Formula, Symmetry, System, Functional, Remark, Result, measured
BiSbSTe2, R3m, -, PBE+D3(BJ), -, lattice parameter a 4.211 angstrom; unit-cell edge length c 28.84 angstrom, -
InPbTe2, P4/mmm, -, PBEsol, -, lattice parameter a 4.456 angstrom; unit-cell edge length c 6.306 angstrom; ρ 7.655 g/cm3; average nearest-neighbor distance 3.151 angstrom; shortest interatomic contact 3.151 angstrom, -
rock-salt GaN, Fm-3m, -, PBEsol, -, lattice parameter a 4.221 angstrom; ρ 7.397 g/cm3; average nearest-neighbor distance 2.110 angstrom; mean separation ⟨d⟩ between gallium and its 6 closest neighbors 2.110 angstrom, "GaN (hexagonal, P63mc): density = 6.07 g/cm³"
GaB2N3, Imm2, "S dopant on a N site (SN) (3-fold site), 1 in every 15 substituted", r²SCAN, -, lattice parameter a 2.771 angstrom; unit cell dimension b 8.350 angstrom; unit-cell edge length c 4.067 angstrom; mean dopant–neighbour distance over the 3 closest atoms 1.938 angstrom; ΔV_atom/V_atom 5.101 %, -
MgZrRuGa, F-43m, "Ti substituting for Zr, 1 in 8", PBEsol, -, lattice parameter a 6.402 angstrom; mean dopant–neighbour distance over the 8 closest atoms 2.665 angstrom; ΔV_atom/V_atom -1.201 %, -
InGa2P3, Cm, "Zn dopant on a Ga site (ZnGa) (site 1 of 4), 25% Zn-doped", PBEsol, -, lattice parameter a 14.63 angstrom; unit cell dimension b 3.904 angstrom; unit-cell edge length c 9.441 angstrom; mean dopant–neighbour distance over the 4 closest atoms 2.352 angstrom; ΔV_atom/V_atom -0.858 %, -
TaSn3Se8, C2/m, -, r2SCAN+D3(BJ), -, lattice parameter a 12.35 angstrom; unit cell dimension b 7.596 angstrom; unit-cell edge length c 6.645 angstrom; ρ 6.229 g/cm3; average nearest-neighbor distance 2.646 angstrom; lattice angle β of the conventional cell 90.53 deg, -
Li2Mg3As2S, P4/mmm, -, PBE, -, lattice parameter a 3.862 angstrom; unit-cell edge length c 9.749 angstrom, -
As2Se3, R-3m, -, PBE+D3(BJ), -, lattice parameter a 3.773 angstrom; unit-cell edge length c 27.15 angstrom; ρ 5.755 g/cm3; average nearest-neighbor distance 2.659 angstrom; average interlayer distance d 9.050 angstrom, "As2Se3 (amorphous, glass): density = 4.64 g/cm³"
SnGeTe2, Cm, -, PBEsol, -, lattice parameter a 7.498 angstrom; unit cell dimension b 4.294 angstrom; unit-cell edge length c 7.463 angstrom; ρ 6.543 g/cm3; average nearest-neighbor distance 2.915 angstrom; lattice angle β of the conventional cell 109.4 deg, -
AgTaS3, Cmcm, "Re dopant on a Ta site (ReTa), 1 in every 6 substituted", PBE, -, lattice parameter a 3.349 angstrom; unit cell dimension b 14.41 angstrom; unit-cell edge length c 7.738 angstrom; mean dopant–neighbour distance over the 8 closest atoms 2.527 angstrom; ΔV_atom/V_atom -1.137 %, -
CuAl7, C2/m, "Si dopant on an Al site (SiAl) (site 3 of 4), 3.57% Si doping, in-plane biaxial strain of -3.6%, (001) orientation (pseudocubic {111})", PBEsol, -, lattice parameter a 9.348 angstrom; unit cell dimension b 5.420 angstrom; unit-cell edge length c 4.920 angstrom; mean dopant–neighbour distance over the 12 closest atoms 2.743 angstrom; ΔV_atom/V_atom -0.387 %, -
Hf3TaTeSe7, -, two-dimensional crystal, PBE, -, lattice parameter a 6.431 angstrom; unit cell dimension b 7.434 angstrom; average nearest-neighbor distance 2.661 angstrom; thickness t measured between outermost atomic centres 3.512 angstrom; mean separation ⟨d⟩ between tellurium and its 3 closest neighbors 2.896 angstrom, -
delafossite AgCrO2, R-3m, -, PBE, not the ground state, lattice parameter a 3.020 angstrom; unit-cell edge length c 18.70 angstrom; ρ 6.474 g/cm3; average nearest-neighbor distance 2.035 angstrom; shortest interatomic contact 2.005 angstrom, "a = 2.984, c = 18.511 Å, density = 6.63 g/cm³ (delafossite type)"
ZnO, F-43m, "In substituting for Zn, 1 in 16", PBE, -, lattice parameter a 4.657 angstrom; mean dopant–neighbour distance over the 4 closest atoms 2.102 angstrom; ΔV_atom/V_atom 2.643 %, -
Ni3PtSi4, Pm, "Co dopant on a Ni site (CoNi) (site 2 of 3), 1 in every 12 substituted", r²SCAN, -, lattice parameter a 5.213 angstrom; unit cell dimension b 3.409 angstrom; unit-cell edge length c 5.710 angstrom; mean dopant–neighbour distance over the 10 closest atoms 2.467 angstrom; ΔV_atom/V_atom -0.299 %, -
SiO2, C2, -, PBE, -, lattice parameter a 10.06 angstrom; unit cell dimension b 10.06 angstrom; unit-cell edge length c 8.929 angstrom, -
In2SeS, Pm, -, r2SCAN+D3(BJ), -, lattice parameter a 6.826 angstrom; unit cell dimension b 3.949 angstrom; unit-cell edge length c 8.634 angstrom; ρ 5.052 g/cm3; average nearest-neighbor distance 2.554 angstrom; lattice angle β of the conventional cell 105.8 deg, -
ZrO2, C2/m, -, PBE, -, lattice parameter a 13.33 angstrom; unit cell dimension b 4.007 angstrom; unit-cell edge length c 7.101 angstrom; lattice angle β of the conventional cell 107.1 deg, -
CuAl2O4 spinel, -, -, PBE, -, lattice parameter a 8.168 angstrom; ρ 4.425 g/cm3; average nearest-neighbor distance 1.936 angstrom; mean separation ⟨d⟩ between copper and its 4 closest neighbors 1.976 angstrom, "a = 8.09 Å (H1_1 (spinel type), diffraction), density = 4.55 g/cm³ (spinel, X-ray density)"
InGaNAs, Pmm2, "Si dopant on an As site (SiAs), -2% biaxial strain in the (100) plane (indexed on the ordered cell), 25% Si doping", PBEsol, -, lattice parameter a 3.521 angstrom; unit cell dimension b 3.776 angstrom; unit-cell edge length c 5.344 angstrom; mean dopant–neighbour distance over the 4 closest atoms 2.417 angstrom; ΔV_atom/V_atom -2.879 %, -
WRuN, P4/nmm, -, r²SCAN, -, lattice parameter a 2.815 angstrom; unit-cell edge length c 8.706 angstrom; ρ 14.39 g/cm3; average nearest-neighbor distance 2.302 angstrom; shortest interatomic contact 2.116 angstrom, -
SnGe2N4, Pm, -, PBE, -, lattice parameter a 8.270 angstrom; unit cell dimension b 3.225 angstrom; unit-cell edge length c 8.328 angstrom, -
Ge3SSeTe, P3m1, "Cu substituting for Ge (next to 3 S), 1 in 12", PBEsol, -, lattice parameter a 3.890 angstrom; unit-cell edge length c 10.16 angstrom; mean dopant–neighbour distance over the 3 closest atoms 2.278 angstrom; ΔV_atom/V_atom -1.493 %, -